DFT-PBEsol gives the (010) face of hafnium zirconium titanium nitride (HfZrTiN3) (space group Imm2) (t_film = 6.7 Å) an electronic density of states near the Fermi level (within about 0.2 eV) of 0.383 states/eV per atom.
DFT-PBE predicts that the (11-20) face of molybdenum phosphide (MoP) (space group P-6m2) (t_film = 8.0 Å) has an electronic density of states near the Fermi level (within about 0.2 eV) of 0.933 states/eV per atom.
DFT-PBEsol predicts that the (10-10) face of C14 Mg2Y (t_film = 15.6 Å) has an electronic density of states near the Fermi level (within about 0.2 eV) of 1.162 states/eV per atom.
DFT-PBE predicts that the (100) face of intermetallic NbNiAl2 (space group I-4m2) (t_film = 5.7 Å) has an electronic density of states near the Fermi level (within about 0.2 eV) of 0.756 states/eV per atom.
DFT-PBEsol gives the (100) face of CeAsS (space group P4/nmm) (t_film = 3.9 Å) an electronic density of states near the Fermi level (within about 0.2 eV) of 1.939 states/eV per atom, a spin polarization near the Fermi level of 93.87 % and a maximum spin magnetic moment on a single atom of 0.677 μ_B.
DFT-PBEsol gives In2PBi (space group R3m) an electronic density of states near the Fermi level (within about 0.2 eV) of 0.155 states/eV per atom and a mean Fermi speed of 3.881 10⁵ m/s.
DFT-PBE gives the (010) face of ordered Hf0.4Zr0.6N (space group Immm) (t_film = 4.5 Å) an electronic density of states near the Fermi level (within about 0.2 eV) of 0.477 states/eV per atom.
DFT-PBEsol predicts that the (100) face of intermetallic Co2NiCu (space group I4/mmm) (t_film = 6.9 Å) has an electronic density of states near the Fermi level (within about 0.2 eV) of 1.333 states/eV per atom, a spin polarization near the Fermi level of -72.45 % and a maximum spin magnetic moment on a single atom of 1.840 μ_B.
PW91 gives the (110) face of intermetallic AgCd (space group Pm-3m) (t_film = 14.1 Å) (remark: doubtful) an electronic density of states near the Fermi level (within about 0.2 eV) of 0.291 states/eV per atom.
DFT-r2SCAN predicts that the (11-20) surface of Ge3C (space group R3m) (5.5 Å film) has an electronic density of states near the Fermi level (within about 0.2 eV) of 0.443 states/eV per atom.
DFT-r2SCAN gives the (110) face of chromium silicide (Cr3Si) (space group Fm-3m) (t_film = 4.0 Å) (remark: doubtful) an electronic density of states near the Fermi level (within about 0.2 eV) of 0.669 states/eV per atom, a spin polarization near the Fermi level of -6.74 % and a maximum spin magnetic moment on a single atom of 2.755 μ_B.
r2SCAN+rVV10 predicts that the (001) surface of Al2Cu (space group P2/m) (6.5 Å film) has an electronic density of states near the Fermi level (within about 0.2 eV) of 0.365 states/eV per atom.
r2SCAN+rVV10 gives intermetallic FeRu (space group Fd-3m) (remark: not the ground state) an electronic density of states near the Fermi level (within about 0.2 eV) of 0.982 states/eV per atom, a spin polarization near the Fermi level of 14.65 % and a maximum spin magnetic moment on a single atom of 2.730 μ_B.
DFT-PBE predicts that the (001) face of intermetallic SrPtIn2 (space group Cmcm) (t_film = 16.0 Å) (remark: doubtful) has an electronic density of states near the Fermi level (within about 0.2 eV) of 0.551 states/eV per atom.
WC predicts that the (11-20) face of ordered Hf0.5Zr0.5N (space group P-6m2) (t_film = 9.5 Å) has an electronic density of states near the Fermi level (within about 0.2 eV) of 0.498 states/eV per atom.
optB88-vdW predicts that a sheet of NiSBr (space group Pmmn) (2 layers) has an electronic density of states near the Fermi level (within about 0.2 eV) of 0.665 states/eV per atom.
DFT-PBE predicts that L10 NiZn has an electronic density of states near the Fermi level (within about 0.2 eV) of 0.310 states/eV per atom and a mean Fermi speed of 7.283 10⁵ m/s.
DFT (LDA) predicts that HfN (space group P63/mmc) has an electronic density of states near the Fermi level (within about 0.2 eV) of 0.253 states/eV per atom.
DFT-PBEsol predicts that a (111) film of NiAs2 (about 10 Å thick) (remark: doubtful) has an electronic density of states near the Fermi level (within about 0.2 eV) of 0.455 states/eV per atom.
DFT-r2SCAN predicts that the (101) face of strontium cobalt arsenide (SrCo2As2) (space group I4/mmm) (t_film = 3.7 Å) has an electronic density of states near the Fermi level (within about 0.2 eV) of 1.459 states/eV per atom.
DFT-PBE gives the (11-20) face of Tl (space group P6_3/mmc) (t_film = 8.6 Å) (remark: doubtful) an electronic density of states near the Fermi level (within about 0.2 eV) of 0.446 states/eV per atom.
LDA (VWN) gives intermetallic Ru3Ga (space group P6_3/mmc) an electronic density of states near the Fermi level (within about 0.2 eV) of 1.421 states/eV per atom.
DFT-PBEsol gives ThCr2Si2-type SrCo2P2 (space group I4/mmm) an electronic density of states near the Fermi level (within about 0.2 eV) of 0.717 states/eV per atom, a spin polarization near the Fermi level of 30.38 % and a maximum spin magnetic moment on a single atom of 0.336 μ_B.
DFT-PBEsol predicts that the (001) surface of TaB (space group Cmcm) (9.4 Å film) has an electronic density of states near the Fermi level (within about 0.2 eV) of 0.281 states/eV per atom.